Task: estimate the r²SCAN on HSE06 geometries result for Y on La's site in hexagonal La2O3 (P-3m1) (charge -1, spin 1/2, about Cs symmetry, nucleus: La with 7 O at 2.35 to 2.83 Å, 3.83 Å from the atom with the most spin, mean of 2 alike) (remark: hardly checked against measurements for such a metal; the defect's images may have set the spin's place; the orbital term is left out, and may be large; the isotropic part lacks core polarization).
Answer: ¹³⁹La Fermi contact hyperfine coupling -6.32 MHz and anisotropic ¹³⁹La hyperfine coupling constant b (A∥ = a + 2b) 3.74 MHz